Simulation summary

orthorhombic Be₂Cu₆Si₃ [Ibam], start: r²SCAN; G₀W₀@r2SCAN; lifetime of electrons at 2 eV by G0W0: 11.4 fs; inelastic mean free path of electrons at 2 eV by G0W0: 8.0 nm; lifetime of holes at 2 eV by G0W0: 13.7 fs; inelastic mean free path of holes at 2 eV by G0W0: 5.2 nm; inelastic mean free path of electrons at 5 eV by G0W0: 1.9 nm
orthorhombic BiInSn₂ [Pmmn]; G₀W₀@r2SCAN; lifetime of electrons at 2 eV by G0W0: 10.2 fs; inelastic mean free path of electrons at 2 eV by G0W0: 13.5 nm; inelastic mean free path of electrons at 5 eV by G0W0: 3.0 nm; lifetime of holes at 2 eV by G0W0: 8.3 fs; inelastic mean free path of holes at 2 eV by G0W0: 7.5 nm
rhombohedral Au₅Sb₂ [R3̄m], start: r²SCAN; G₀W₀@r2SCAN; lifetime of electrons at 2 eV by G0W0: 9.0 fs; inelastic mean free path of electrons at 2 eV by G0W0: 9.8 nm; lifetime of holes at 2 eV by G0W0: 14.8 fs; inelastic mean free path of holes at 2 eV by G0W0: 8.9 nm; inelastic mean free path of electrons at 5 eV by G0W0: 3.0 nm
rhombohedral Au₄Sb₃ [R3̄m], start: r²SCAN; G₀W₀@r2SCAN; lifetime of electrons at 2 eV by G0W0: 7.6 fs; inelastic mean free path of electrons at 2 eV by G0W0: 8.2 nm; lifetime of holes at 2 eV by G0W0: 9.2 fs; inelastic mean free path of holes at 2 eV by G0W0: 8.7 nm; inelastic mean free path of electrons at 5 eV by G0W0: 2.7 nm
Zr2GaC [P63/mmc]; G₀W₀@r2SCAN; lifetime of electrons at 2 eV by G0W0: 8.6 fs; inelastic mean free path of electrons at 2 eV by G0W0: 5.1 nm; inelastic mean free path of electrons at 5 eV by G0W0: 0.9 nm; lifetime of holes at 2 eV by G0W0: 6.4 fs; inelastic mean free path of holes at 2 eV by G0W0: 2.0 nm
Ag4Sn [P21/m]; G₀W₀@r2SCAN; lifetime of electrons at 2 eV by G0W0: 18.0 fs; inelastic mean free path of electrons at 2 eV by G0W0: 12.0 nm; inelastic mean free path of electrons at 5 eV by G0W0: 3.2 nm; lifetime of holes at 2 eV by G0W0: 11.4 fs; inelastic mean free path of holes at 2 eV by G0W0: 10.0 nm
MgTi3N4 [Cmmm]; G₀W₀@r2SCAN; lifetime of electrons at 2 eV by G0W0: 2.6 fs; inelastic mean free path of electrons at 2 eV by G0W0: 0.5 nm; inelastic mean free path of electrons at 5 eV by G0W0: 0.3 nm; lifetime of holes at 2 eV by G0W0: 9.3 fs; inelastic mean free path of holes at 2 eV by G0W0: 3.9 nm
trigonal InTe₂ [P3̄m1], start: r²SCAN; G₀W₀@r2SCAN; lifetime of electrons at 2 eV by G0W0: 6.7 fs; inelastic mean free path of electrons at 2 eV by G0W0: 4.3 nm; lifetime of holes at 2 eV by G0W0: 3.2 fs; inelastic mean free path of holes at 2 eV by G0W0: 2.8 nm; inelastic mean free path of electrons at 5 eV by G0W0: 2.6 nm
tetragonal Al₄RhRu [P4/mmm]; G₀W₀@r2SCAN; lifetime of electrons at 2 eV by G0W0: 7.5 fs; inelastic mean free path of electrons at 2 eV by G0W0: 4.6 nm; inelastic mean free path of electrons at 5 eV by G0W0: 3.1 nm; lifetime of holes at 2 eV by G0W0: 7.3 fs; inelastic mean free path of holes at 2 eV by G0W0: 2.0 nm
hexagonal B₄HfTa [P6/mmm]; G₀W₀@r2SCAN; lifetime of electrons at 2 eV by G0W0: 13.7 fs; inelastic mean free path of electrons at 2 eV by G0W0: 10.8 nm; inelastic mean free path of electrons at 5 eV by G0W0: 2.4 nm; lifetime of holes at 2 eV by G0W0: 20.7 fs; inelastic mean free path of holes at 2 eV by G0W0: 18.2 nm
Zn3In [Cmcm], start: r²SCAN; G₀W₀@r2SCAN; lifetime of electrons at 2 eV by G0W0: 15.7 fs; inelastic mean free path of electrons at 2 eV by G0W0: 19.5 nm; lifetime of holes at 2 eV by G0W0: 13.6 fs; inelastic mean free path of holes at 2 eV by G0W0: 17.8 nm; inelastic mean free path of electrons at 5 eV by G0W0: 4.0 nm
mitrofanovite Pt₃Te₄; G₀W₀@r2SCAN; lifetime of electrons at 2 eV by G0W0: 7.2 fs; inelastic mean free path of electrons at 2 eV by G0W0: 4.2 nm; inelastic mean free path of electrons at 5 eV by G0W0: 1.3 nm; lifetime of holes at 2 eV by G0W0: 11.7 fs; inelastic mean free path of holes at 2 eV by G0W0: 3.8 nm